Computed values

compound  space group  system  method  calculated Eg^dir [eV]  lab value
LiI (lithium iodide)  #225  (110) face, 10.5-Å-thick slab  sX-LDA  4.019  bulk LiI (Fm-3m): band gap = 5.9 eV